Q: What does GGA-PBE give for In3Al2BN6 in P31m, no. 157?
A: The conduction-band effective mass is 0.14 mₑ.

Task: estimate the MACE-MPA-0 (machine-learned potential) result for cadmium zirconate (CdZrO3) in R32, no. 155.
Answer: volume 13.9 Å³/atom

Task: estimate the GGA-PBE result for t-zirconium(IV) oxide(100) (9.0 Å thick film).
Answer: γ_surf 1.32 J m⁻²
When ZrO2 (tetragonal, P42/nmc) is measured, the mean surface energy is 0.9 J/m² (nanostructure, surface enthalpy, nanocrystalline samples, area from XRD crystallite size, oxide melt solution calorimetry).

Task: estimate the GGA-PBEsol result for 2H-carborundum(10-10) in P6_3mc, no. 186 (hydrogen-terminated film, 13.3 Å thick).
Answer: ionization potential (IP) 4.92 eV